Computed values

At the optB86b-vdW level, monolayer HfSe2 on a polar monolayer of α-In2Se3-type In2S3 (1×1 on 1×1 cells, the polar layer strained to fit, the polar layer's dipole towards HfSe2, which lies on its fourfold side) (remark: not checked against measurements) shows an electrostatic potential step (vacuum above minus below) of 1.491 V.
According to optB86b-vdW, the HfSe$_2$/Al$_2$Se$_3$ heterobilayer with polar α-In$_2$Se$_3$-type Al$_2$Se$_3$ (1×1 on 1×1 supercell, polar layer strained to match, polarization pointing away from HfSe$_2$, which sits on the sixfold-coordinated side) (remark: not checked against measurements) has an electrostatic potential step (vacuum above minus below) of -1.816 V.